Calculated properties

compound  space group  method  result
Y8SiAs3Te4  R-3m  r2SCAN+rVV10  average volume per atom 26.8 Å³ per atom
ThP2N4  C2  r2SCAN  average volume per atom 12.2 Å³ per atom
V4GeC2  R-3m  r2SCAN  E_form -0.49 eV atom⁻¹
Gd2Co7B3  P6/mmm  r2SCAN  minimum Co–B interatomic distance 2.05 angstrom; shortest Co–Co bond length 2.43 angstrom; minimum Gd–Co interatomic distance 2.88 angstrom
KTl2Cu2F7  I4/mmm  r2SCAN  absolute local spin moment on Cu including SOC 0.74 μ_B
CrNi5Rh2  Pbam  r2SCAN  m(Cr) -2.53 μ_B; m(Rh) 0.53 μ_B
MgIn5Ga2  I4/mmm  r2SCAN  reflectivity at 450 nm 90 %; reflectivity at 550 nm 89 %; reflectivity at 633 nm 88 %; reflectivity at 650 nm 87 %
Ca2ZrWO6  P21/c  r2SCAN+U  largest sphere-integrated spin magnetic moment 0.91 μ_B; energy change from the most favourable altermagnetic order to the most favourable competing order -7.8 meV per magnetic atom